DFT results

MgAl2B6 in P6/mmm, #191 by SevenNet-l3i5 (machine-learned potential) -> volume 9 Å³ per atom
AuAlS2 (010) in P2/c, #13, 14.1 Å slab by DFT-PBEsol -> surface energy 0.5 J/m²
LaNi4Zn2 in I4/mmm, #139 by DFT-PBEsol -> volume 14 Å³ per atom
GeSbSe in C2/m, #12 by rev-vdW-DF2 -> volume 28 Å³ per atom
Fr2Te3 (110) in Cmc21, #36, 13.9 Å slab by r²SCAN+D4 -> calculated smallest direct gap 1.052 eV
MgPtAs in F-43m, #216 by DFT-PBEsol -> energy of formation -0.6 eV per atom
SrSnO3 in Cmcm, (110) surface, 12.2 Å film by DFT-PBEsol -> electron affinity 3.1 eV
Sr2SeBr2 in R-3m, #166, two-dimensional (2D) nanosheet, 2-layer slab by HSE06+D3 -> calculated smallest direct gap 4.785 eV
BaSr2FeO5 in Immm, #71 by DFT (LDA) -> density of states within about 0.2 eV of the Fermi level 0.447 states/eV per atom, spin polarisation near the Fermi level -88.07 %, largest spin moment on one atom 2.375 μB
Mg4YAu5 in P4/mmm, #123, Al substitutional on Mg (next to 8 Au and 6 Mg), 1/16 substitution by DFT (r2SCAN) -> density of states within about 0.4 eV of the Fermi level 0.347 states/eV per atom
1T-silicon ditelluride, Cd substitutional on Si, 1/9 substitution by r²SCAN+rVV10 (remark: doubtful) -> lattice constant c 6.819 Å
Hf2ZrSnO8 in P-42m by GW (G0W0 from r²SCAN) -> calculated band gap 5.8 eV
WMo2Cr (110) in P4/mmm, #123, 4.3 Å slab by hybrid DFT (HSE06) -> calculated band gap 0.0 eV
GaAl4BP6 in P1, neutral Al-on-P antisite (site 4 of 6), 24-atom cell by DFT (r2SCAN) -> mean outward shift of the defect site's first shell of neighbours 0.141 Å, largest shift of a host atom 0.275 Å
ZrSi2O6 in C2/c, As substituting for O (site 3 of 3), 1 in 24 by hybrid DFT (HSE06) -> substitution energy 7.0 eV
HfZrSn in P4/nmm, #129 by hybrid DFT (HSE06) (remark: doubtful: it includes the strain energy of another functional's geometry) -> energy of formation -0.5 eV per atom
CoNi2, (001) surface slab, ~10 Å thick, outermost Ni replaced by Ru by DFT (r2SCAN) -> work function 4.9 eV
Ca3ZnN in Pm-3m, #221 by HSE12s -> density of states within about 0.4 eV of the Fermi level 0.502 states/eV per atom, shear modulus (Hill average) 35.31 GPa, Young's modulus (Hill average) 85.69 GPa, elastic constant C11 93.10 GPa, elastic constant C12 28.21 GPa, elastic constant C44 37.36 GPa
Hf2MoPd in Fm-3m, #225 by PET-MAD-S 1.6 (machine-learned potential) -> energy of formation -0.4 eV per atom
ilmenite zinc tin trioxide, Rh substitutional on Zn, 1/8 substitution by DFT (r2SCAN) (remark: doubtful: a missing or small moment may come from starting with too little spin, or none) -> mean distance from the doped site to its 6 nearest neighbours 2.106 Å
ordered Ta0.5Nb0.5Mo (110) in P4/mmm, #123, 9.0 Å slab by HSEsol+SOC (remark: doubtful: it includes the strain energy of another functional's geometry) -> surface energy 3.1 J/m²
ordered In0.5Al0.5As0.5Sb0.5 in P-4m2, #115 by r²SCAN+D4 -> calculated widest gap near the Fermi level 0.608 eV, calculated gap between filled and empty levels 0.608 eV
ordered Hf2.5Zr0.5AlC in Amm2, #38 by DFT (r2SCAN) -> mean distance from Hf to its 2 nearest neighbours 2.272 Å
ScIn2Hf4N7 in C2/m, #12, neutral vacant In site, 28 atoms per supercell by hybrid DFT (HSE06) -> density of states within about 0.4 eV of the Fermi level 0.167 states/eV per atom